Calculated properties

Calculations on In2TeSe (P-6m2) with r2SCAN yield a rigidity modulus of 11 GPa and an E-modulus of 26 GPa. Calculations on Ir4Cu2B3 (No. 38) with r2SCAN yield an average volume per atom of 11.2 Å3/atom.